Crystal & System & Method & Remark & Result \\
\hline
the reaction Ru(PhEt)* → Ru* + PhEt* on Ru(10-15) & PhEt: ethylbenzene & RPBE//rev-vdW-DF2 & the barrier may be too low, as DFT didn't follow the whole path & activation energy from the adsorbed reactant 1.06 eV \\
BHOC(CF$_{3}$)(CHC(CF$_{3}$)(O))* → hfac* + BH* on Rh(111) & hfac: hexafluoroacetylacetonate & rev-vdW-DF2 & this method missed its lab check & activation energy from the adsorbed reactant 1.33 eV \\
AlHBr$_{2}$* → AlBr$_{2}$* + H* on W(110) & - & optB88-vdW//rev-vdW-DF2 & the same calculation in rev-vdW-DF2 missed its lab check & activation energy from the adsorbed reactant 0.23 eV; transition-state energy referenced to the vapor-phase reactant -2.67 eV \\
the reaction AlH2(N(CH3)2)* → AlH(N(CH3)2)* + H* on Al/Co-terminated CoAl(110) & - & r2SCAN+rVV10//rev-vdW-DF2 & the same calculation in rev-vdW-DF2 missed its lab check; the slab's lower magnetic state isn't used & activation energy from the adsorbed reactant 0.02 eV; transition-state energy referenced to the vapor-phase reactant -4.07 eV \\